DFT results

amorphous InGaZnO4, In atom (neighbours O at 2.07, 2.07, 2.08, 2.19 and 2.37 Å; nearest metal In at 3.21 Å), defect-free, quenched sample 3 / r2SCAN ΔSCF (remark: not checked against measurements; a learned potential made the glass) / In 3d BE shift vs. mean In BE of the defect-free film: -0.22 eV